Calculated properties

- monoclinic Na2H2ClF3 (Pm): HSE06 shortest distance from Na to its first shell of neighbours 2.246 Å, longest distance from Na to its first shell of neighbours 2.872 Å
- Na2Ga2O2SSe (Pm): r2SCAN shortest distance from Na to its first shell of neighbours 2.340 Å, longest distance from Na to its first shell of neighbours 2.380 Å